Computed values

Crystal	System	Theory	Remark	Si 2p3/2 core-level binding energy (CLBE, from the surface's pre-adsorption vacuum level, aligned to one measured peak) [eV]	XPS chemical shift of Si 2p3/2 from the substrate component [eV]
bare Si(100), with buckled dimers (p(2×2))	surface Si atom (bonded to 3 Si, and to C of the adsorbate; 0.4 Å below the adsorbate-free surface's top heavy atom) beside intact adsorbed Pt(MeCp)Me3, coverage 0.85 per nm²	PBEsol ΔSCF on r2SCAN+rVV10 geometries	its lab check passed, but had no case like this; partly dissociated, with a bond stretched by over 18%; at best metastable, as a reacted form is lower	104.43	0.09
amorphous SiO2 with 4.1 OH per nm²	surface Si atom (bonded to 3 O, and to F of the adsorbate; 1.7 Å below the adsorbate-free surface's top heavy atom) beside reacted F2 (split into F (on Si) and FHO (with OH from the slab, with no bond to the surface)), coverage 0.69 per nm²	PBEsol ΔSCF on r2SCAN+rVV10 geometries	its lab check passed, but had no case like this; one small patch, and a learned potential made the glass; the surface is metastable, as it has a lower form; other products may be lower	108.87	0.29